First-principles data

According to rev-vdW-DF2, the step NH₃* → NH₂* + H* on COD-precovered Ru(0001) (1.3 COD/nm²) (1.59 nm² cell, cod: 1,5-cyclooctadiene) has a nitrogen-hydrogen distance in the activated complex (bond being broken) of 1.54 Å, a magnitude of the TS imaginary frequency with the slab atoms held fixed of 1155 cm⁻¹, a Bader charge on the adsorbate in the transition state (net) of -0.30 e and a ΔE_ZPE‡ for the forward reaction of -0.25 eV.